compound  symmetry  system  measured  method  remark  result
LiBa2BiO(211) slab  #123  -  -  r²SCAN+rVV10  perhaps lowered by a distortion  surface energy 0.52 J/m²
CaCu  #11  no spin  CaCu (α, Pnma): density = 3.52 g/cm³ (X-ray diffraction)  r2SCAN  -  density 3.50 g/cm³; cohesive energy 3.08 eV/atom; states at Fermi level 0.517 per eV per atom
Be2Al3BO8  #11  -  -  HSE06  -  calculated band gap 8.60 eV
MgTa2O4  #58  -  -  HSE06  -  calculated band gap 2.36 eV
ScF3  #17  -  ScF3 (Pm-3m): formation enthalpy = -1629.2 kJ/mol (298 K)  r2SCAN  -  formation energy -4.21 eV per atom
Pd5Ge  #12  -  -  anisotropic Eliashberg theory in r²SCAN  -  superconducting temperature by anisotropic Eliashberg theory in r2SCAN 0.0 K
Mg2ZrO3  #148  -  -  r2SCAN  the magnetic order is undecided  net magnetic moment 0.06 μB per atom
Zr6MnRu3Al2O2  #166  -  -  PBEsol  the magnetic order is undecided  largest atomic moment 1.51 μB; magnetisation 0.06 T; size of the spin polarisation at Fermi level 19 %; lead of parallel spins over the best other order 0.0 meV per magnetic atom
Ti3WN6  C2/m  -  -  r2SCAN  -  formation energy -1.25 eV per atom
VS  #194  -  -  r2SCAN  -  net magnetic moment 0.00 μB per atom
ScMo2Co3Ge3(100) slab  #44  no spin  -  r²SCAN+rVV10  -  surface energy 2.64 J/m²
Co2PdAl4  #139  -  -  r2SCAN  -  largest atomic moment 1.02 μB; magnetisation 0.00 T; size of the spin polarisation at Fermi level 0.00 %; lead of parallel spins over the best other order -28 meV per magnetic atom
Co2NbMoS6  #12  -  -  r²SCAN+rVV10  -  largest atomic moment 2.12 μB; magnetisation 0.01 T; size of the spin polarisation at Fermi level 13 %; lead of parallel spins over the best other order -39 meV per magnetic atom
GdSc3O6  P63/m  -  -  r2SCAN  -  net magnetic moment 0.00 μB per atom
Ni2ZrO5  #166  -  -  r²SCAN+U  -  calculated least direct gap 0.59 eV
Ba6Si  #2  -  -  r2SCAN  -  largest atomic moment 0.10 μB; magnetisation 0.01 T; size of the spin polarisation at Fermi level 6 %